Computed values

| Compound | Space group | Case | Method | Remark | First-peak true compressive stress of the perfect crystal [GPa] | Compressive strain (L_0 − L)/L_0 at the stress peak [%] |
|---|---|---|---|---|---|---|
| niobium(III) nitride (NbN) | Fm-3m, #225 | [111] compression with full transverse and shear relaxation | DFT-PBEsol | not checked against measurements; in r2SCAN the structure is unstable, or nearly so, even before it's strained; earlier instabilities weren't tested | 37.4 | 18 |